{"compound": "Cl on O's site in amorphous In-Ga-Zn oxide (In:Ga:Zn = 4:2:3)", "system": "mean over sites, Fermi level at the conduction band minimum, against ½Cl2 and ½O2", "method": "HSE06 hybrid DFT", "remark": "a learned potential made the glass; not checked against measurements", "formation energy (charge +1) [eV]": 1.72}
{"compound": "adsorbed C2H5 on Mo(110)", "method": "optB88-vdW//rev-vdW-DF2", "remark": "the same calculation in rev-vdW-DF2 missed its lab check", "formation energy (against CH4(g) and H2(g)) [eV]": 0.49}
{"compound": "Co(CH3NC(CH3)NCH2)(Me-amd) adsorbed on Al/Co-terminated CoAl(110)", "system": "Me-amd: N,N'-dimethylacetamidinate", "method": "optB88-vdW//rev-vdW-DF2", "remark": "the same calculation in rev-vdW-DF2 missed its lab check", "formation energy (against Co(s), CH4(g), NH3(g) and H2(g)) [eV]": 7.23}
{"compound": "O_i defect in amorphous In-Zn oxide, cation ratio In:Zn = 1:1", "system": "at a site where it rests at charge 0 as a peroxide ion, with O bonded to Zn at 1.97 Å, In at 2.33 Å, In at 2.40 Å, and O bonded to In at 2.17 Å, Zn at 2.35 Å, In at 2.38 Å, Fermi level at the conduction band minimum, against ½O2", "method": "r2SCAN meta-GGA", "remark": "a learned potential made the glass; not checked against measurements, and a related check on crystals missed; a single hole may be bound too weakly; one site in one model", "formation energy (charge -1) [eV]": 0.39}
{"compound": "an interstitial O2 molecule in amorphous Ga2O3", "system": "at a site beside a void where it rests at charge 0 as a triplet O2 molecule, with O bonded to no metal, and O bonded to no metal, Fermi level at the conduction band minimum, against O2 gas", "method": "r2SCAN meta-GGA", "remark": "a learned potential made the glass; not checked against measurements, and a related check on crystals missed; without dispersion; one site in one model", "formation energy (charge 0) [eV]": 0.48, "formation energy (charge -1) [eV]": -0.70, "formation energy (charge -2) [eV]": -1.54}
{"compound": "adsorbed RuCl2 on Al-terminated RuAl(100)", "method": "rev-vdW-DF2", "remark": "this method missed its lab check", "formation energy (against Ru(s), HCl(g) and H2(g)) [eV]": -1.85}
{"compound": "interstitial O in amorphous InGaZnO4", "system": "at a site where it rests at charge 0 as a peroxide ion, with O bonded to Ga at 1.94 Å, In at 2.21 Å, and O bonded to In at 2.10 Å, Zn at 2.17 Å, Fermi level at the conduction band minimum, against ½O2", "method": "r2SCAN meta-GGA", "remark": "a learned potential made the glass; not checked against measurements, and a related check on crystals missed; one site in one model", "formation energy (charge 0) [eV]": 0.84, "formation energy (charge -2) [eV]": -1.29}
{"compound": "Ga on As's site near the interface of pseudomorphic Al0.25Ga0.75As on GaAs(001)", "system": "4.9 Å into the Al0.25Ga0.75As from interface 1, at a site bonded to 1 Al + 3 Ga, Fermi level at the VBM of GaAs, against α-Ga and grey As", "method": "HISS", "remark": "one site in one model; not converged with the cell's size; a hybrid's energy for a metal is a doubtful reference; not checked against measurements", "formation energy (charge +2) [eV]": 3.18}
{"compound": "adsorbed CH3NHCCH2 on Co(0001)", "method": "optB88-vdW//rev-vdW-DF2", "remark": "the same calculation in rev-vdW-DF2 missed its lab check", "formation energy (against CH4(g), NH3(g) and H2(g)) [eV]": 2.67}
{"compound": "O-site Cl in amorphous In-Zn mixed oxide ([In]:[Zn] = 1:3)", "system": "O site, host d(O–Zn) = 1.98, 2.03, 2.04 Å and d(O–In) = 2.06 Å, E_F = E_CBM, μ = ½E(Cl2) and ½E(O2)", "method": "HISS", "remark": "a learned potential made the glass; not checked against measurements; one site in one model; the ion has left its site, so it's more like an interstitial near a neutral vacancy", "formation energy (charge -1) [eV]": 2.97}
{"compound": "adsorbed CH2CHCHCHO on Rh(111)", "method": "rev-vdW-DF2", "remark": "this method missed its lab check", "formation energy (against CH4(g), H2O(g) and H2(g)) [eV]": 3.22}
{"compound": "O-site Cl in amorphous In-Zn mixed oxide ([In]:[Zn] = 1:2)", "system": "at an O site with original Zn–O bonds of 1.96 and 2.03 Å and In–O bonds of 2.06 and 2.46 Å, E_F at the CBM, referenced to ½Cl2 and ½O2", "method": "HISS", "remark": "a learned potential made the glass; not checked against measurements; one site in one model; the ion has left its site, so it's more like an interstitial near a neutral vacancy", "formation energy (charge -1) [eV]": 1.72}
{"compound": "O_i defect in amorphous Ga-Zn oxide, cation ratio Ga:Zn = 5:1", "system": "at a site where it rests at charge 0 as a peroxide ion, with O bonded to Zn at 2.05 Å, Ga at 2.11 Å, Ga at 2.34 Å, and O bonded to Ga at 1.83 Å, Fermi level at the conduction band minimum, against ½O2", "method": "HSE06 (relaxed in HSE06)", "remark": "a learned potential made the glass; not checked against measurements, and a related check on crystals missed; one site in one model", "formation energy (charge 0) [eV]": 1.13, "formation energy (charge -1) [eV]": -0.24, "formation energy (charge -2) [eV]": -2.14}
{"compound": "Ni(cyclo[CCHCHCHCH])(CH2CHCH2) adsorbed on Al/Ni-terminated NiAl(110) precovered with 12.8 Al per nm²", "system": "0.94 nm² of surface per periodic cell", "method": "RPBE//rev-vdW-DF2", "remark": "the same calculation in rev-vdW-DF2 missed its lab check on clean surfaces; the surface itself rearranges; an adsorbed state may be short-lived", "formation energy (against Ni(s), CH4(g) and H2(g)) [eV]": 10.04, "change in adsorption energy from the clean surface (positive if weaker) [eV]": -1.09}
{"compound": "ring fragment cyclo[C(CH(CH3)2)CH2CH2CH(CH3)CHCH] adsorbed on the Ru(0001) facet", "method": "rev-vdW-DF2", "remark": "this method missed its lab check", "formation energy (against CH4(g) and H2(g)) [eV]": 5.71}
{"compound": "O interstitial in amorphous In-Ga-Zn-O (In:Ga:Zn = 1:3:2)", "system": "at a site where it rests at charge 0 as a peroxide ion, with O bonded to Ga at 1.87 Å, Zn at 2.03 Å, and O bonded to Zn at 2.13 Å, In at 2.20 Å, Fermi level at the conduction band minimum, against ½O2", "method": "DD-PBE0", "remark": "a learned potential made the glass; not checked against measurements, and a related check on crystals missed; one site in one model", "formation energy (charge -2) [eV]": -2.22}
{"compound": "self-trapped-hole peroxide state (q = +2) in a-In-Ga-Zn-O with In:Ga:Zn = 2:3:1", "system": "on atoms within a few Å of an O site at the top of the valence band, originally bonded to Ga at 1.79 Å, In at 2.06 Å, Fermi level at the conduction band minimum, against the perfect film", "method": "HISS", "remark": "a learned potential made the glass; not checked against measurements, and a related check on crystals missed; one site in one model", "formation energy (charge +2) [eV]": 3.75}
{"compound": "adsorbed cyclo[C(CH2CH3)CH2CH2CHCH] on the Si-terminated CoSi2(111) surface", "method": "r²SCAN+rVV10//rev-vdW-DF2", "remark": "the same calculation in rev-vdW-DF2 missed its lab check", "formation energy (against CH4(g) and H2(g)) [eV]": 6.12}
{"compound": "intact N2 molecule in the interstitial space of amorphous In–Ga–Zn oxide (In/Ga/Zn = 1/2/1)", "system": "cavity-adjacent site, molecular η¹-N2 when q = 0, terminal N not metal-coordinated, bound N at r(Zn–N) = 2.46 Å, E_C − E_F = 0, relative to N2(g)", "method": "HSE06 hybrid DFT", "remark": "a learned potential made the glass; not checked against measurements; without dispersion; one site in one model", "formation energy (charge 0) [eV]": 0.86}
{"compound": "adsorbed BO on Al-terminated Al3Ti(110)", "method": "optB88-vdW//rev-vdW-DF2", "remark": "the same calculation in rev-vdW-DF2 missed its lab check", "formation energy (against BH3(g), H2O(g) and H2(g)) [eV]": -1.94}
{"compound": "CH adsorbed on Ir(211)", "method": "RPBE//rev-vdW-DF2", "remark": "the same calculation in rev-vdW-DF2 missed its lab check", "formation energy (against CH4(g) and H2(g)) [eV]": 0.81}
{"compound": "SiCl2CH3/t-MoSi2(112) (Si-terminated)", "method": "rev-vdW-DF2", "remark": "this method missed its lab check; some starts fell apart, so it may be short-lived", "formation energy (against CH4(g), SiH4(g), HCl(g) and H2(g)) [eV]": -2.58}
{"compound": "CH3CH/C49-TiSi2(021) (Si-terminated, a < c < b)", "method": "RPBE//rev-vdW-DF2", "remark": "the same calculation in rev-vdW-DF2 missed its lab check", "formation energy (against CH4(g) and H2(g)) [eV]": 1.98}
{"compound": "ring species cyclo[CH(SiCl2)CHCHCHCH] adsorbed on Si-terminated IrSi(011), axes ordered b < a < c", "method": "optB88-vdW//rev-vdW-DF2", "remark": "the same calculation in rev-vdW-DF2 missed its lab check", "formation energy (against HCl(g), SiH4(g), CH4(g) and H2(g)) [eV]": 1.39}
{"compound": "CH3CH adsorbed on the Mo/N-terminated (001) surface of β-Mo2N", "method": "RPBE//rev-vdW-DF2", "remark": "the same calculation in rev-vdW-DF2 missed its lab check", "formation energy (against CH4(g) and H2(g)) [eV]": 2.04}
{"compound": "O-site Cl in amorphous In-Zn mixed oxide ([In]:[Zn] = 2:1)", "system": "at an O site originally bonded to Zn at 1.87 Å, In at 2.04 Å, Zn at 2.05 Å, Fermi level at the conduction band minimum, against ½Cl2 and ½O2", "method": "r2SCAN meta-GGA", "remark": "a learned potential made the glass; not checked against measurements; one site in one model", "formation energy (charge +1) [eV]": 0.56}
{"compound": "molecular N2 at an interstitial site in a-In2O3", "system": "vs. gas-phase N2, Fermi level set to the CB edge, site by a void, relaxed structure for q = 0: N2 molecule, zero metal coordination on each N", "method": "DD-PBE0", "remark": "a learned potential made the glass; not checked against measurements; without dispersion; one site in one model", "formation energy (charge 0) [eV]": 1.13}
{"compound": "TaHCp adsorbed on N-terminated ε-TaN(10-11)", "method": "RPBE//rev-vdW-DF2", "remark": "the same calculation in rev-vdW-DF2 missed its lab check", "formation energy (against Ta(s), CH4(g) and H2(g)) [eV]": 4.52}
{"compound": "CCHCHCHC adsorbed on Si-terminated ZrSi2(021) (axes c < a < b)", "method": "RPBE//rev-vdW-DF2", "remark": "the same calculation in rev-vdW-DF2 missed its lab check", "formation energy (against CH4(g) and H2(g)) [eV]": 7.51}
{"compound": "intact N2 molecule in the interstitial space of amorphous In–Ga–Zn oxide (In/Ga/Zn = 1/1/2)", "system": "cavity-adjacent site, molecular η¹-N2 when q = 0, terminal N not metal-coordinated, bound N at r(Zn–N) = 2.49 Å, E_C − E_F = 0, relative to N2(g)", "method": "HSE06 hybrid DFT", "remark": "a learned potential made the glass; not checked against measurements; without dispersion; one site in one model", "formation energy (charge 0) [eV]": 2.11}
{"compound": "F on O's site in amorphous In-Zn oxide (In:Zn = 5:1)", "system": "at an O site originally bonded to Zn at 1.87 Å, Zn at 1.91 Å, In at 2.03 Å, Fermi level at the conduction band minimum, against ½F2 and ½O2", "method": "r2SCAN meta-GGA", "remark": "a learned potential made the glass; not checked against measurements; one site in one model", "formation energy (charge +1) [eV]": -2.06}
{"compound": "S vacancy near the interface between amorphous Al2O3 and monolayer MoS2, Al2O3 on top", "system": "1.5 Å into the monolayer MoS2 from interface 2, at a site bonded to 3 Mo, Fermi level at the VBM of monolayer MoS2, against orthorhombic S8", "method": "r²SCAN+rVV10", "remark": "one site in one model; not checked against measurements", "formation energy (charge 0) [eV]": 3.02, "formation energy (charge -2) [eV]": 6.23}